DFT results

* VSnPt2Se8 (space group P2/m), Bi substituting for Sn, on 1 of 4 sublattice sites: r2SCAN+rVV10 (remark: doubtful: the cells may differ in a second way, such as a distortion that only some of them made, so their differences needn't come from the stated change) density of states within about 0.4 eV of the Fermi level 0.307 states/eV per atom, spin polarisation near the Fermi level 42.73 %, net spin moment of the cell 4.912 μB, largest spin moment on one atom 1.528 μB